1. Hf3BN2 [Immm], dilute Mo solute: DFT (r2SCAN) molybdenum heat of solution 2.10 eV, solution energy of Mo at the solubility limit 2.23 eV, ΔV_rel(Mo) -3.5 Å³
2. Al1 Cu1 Ho1 [P-62m, #189], (11-21) surface plane: DFT (r2SCAN) surface energy γ 1.41 J m-2
3. Ho3ScO6 [Ia-3]: hybrid DFT (HSE06) (remark: 4f levels left out) theoretical Eg 5.38 eV
4. Bi1 Mo1 O4 [Cmcm, #63]: a learned potential, on slabs that it relaxed and DFT didn't mean surface energy γ of the equilibrium morphology (slabs relaxed by ML force field, not by DFT) 0.80 J m-2, relative area of the predominant {hkl} family on the equilibrium crystal shape (ECS), from MLIP-optimized slabs without DFT reoptimization 60 %, equilibrium morphology flatness from MLFF-optimised slabs without DFT re-optimisation 1.1, elongation of the Wulff construction from slabs optimized with a machine learning interatomic potential but not with DFT 1.01, equilibrium morphology sphericity (slabs optimised by ML potential, not by DFT) 0.917